## InGaZnO₄ in the amorphous state, O atom (bonded to 1 In, 2 Ga and 1 Zn; 2.78 Å from the defect) at interstitial H (charge -1; as a hydroxyl; nearest metals Zn at 2.3 Å, Ga at 2.3 Å, In at 2.6 Å, Ga at 2.7 Å and Ga at 3.2 Å)
LAK on r²SCAN geometries results
remark: such values missed their lab check; a learned potential made the glass; it may ionize in a larger cell; metals trap two of the electrons, and in HSE06 such forms are almost never as stable as charge +1; includes a lasting rearrangement of the glass
¹⁷O quadrupole coupling constant (C_Q): -1.81 MHz